Formula, Space group, Theory, Formation enthalpy [eV per atom]
Li2BaMo2O8, "C2/c, No. 15", r2SCAN, -2.5
CuNOF4, P21/m, r2SCAN+rVV10, -1.2
Sc2MgB6, "R-3m, No. 166", r2SCAN, -0.6
GaZr2SbO8, "Immm, No. 71", r2SCAN, -2.7